Simulation summary

N3≡Ga• dangling bond near the SiO2/GaN polar-face interfaces, 0.7 Å into the GaN from interface 1, the Ga face, (0001), of GaN against SiO2, total charge 0, reaction: Ga• + NH3 → Ga-NH2 + H by r2SCAN+rVV10 + transition-state theory with a kT/h prefactor (remark: one path at one site in one model; the released atom ends up bonded, not free; not checked against measurements) -> log10 of the ZPE-corrected forward rate constant in s⁻¹ at 125 °C -1.1, log10 of the ZPE-corrected forward rate constant in s⁻¹ at 400 °C 4.9